CuAsTe (P-3m1, No. 164)
functional: PET-OMat-S (machine-learned potential)
volume: 26 Å³/atom

La2NbAsO8 (I-4m2, No. 119)
functional: PBEsol
volume: 16 Å³/atom